DFT results

bare Ru(0001), C atom (in C14H18Ru; bonded to 3 C and Ru) of reacted Ru(EtCp)2 (rearranged), coverage 0.99 per nm²
functional: r²SCAN+rVV10
remark: other products may be lower
shortest C–C bond length: 1.43 Å
length of the longest carbon–carbon bond: 1.50 Å
bond distance R(C–Ru): 2.21 Å
vertical offset Δz from the highest non-H atom of the pre-adsorption surface: 4.4 Å